Simulation summary

formula; symmetry; functional; result
C10H16N4O8P2; P-1, No. 2; r²SCAN+rVV10; "electron effective mass m* along a direction tilted 14° from the reciprocal axis a* 11 m₀; effective electron mass along a direction 15° from [010] 20 m₀"
trichlorobiphenyl; Cc, No. 9; r²SCAN+rVV10; "electron effective mass at 2° from the a axis 3.0 m₀; electron effective mass in a direction tilted 2 degrees from the perpendicular to the ab plane 11 m₀"